Compound, Symmetry, System, Method, Volume [Å³/atom]
ordered Cd0.6Zn0.4S0.2Te0.8, No. 8, under biaxial strain of -3.6% in the (010) plane, Stillinger-Weber (force field), 28.4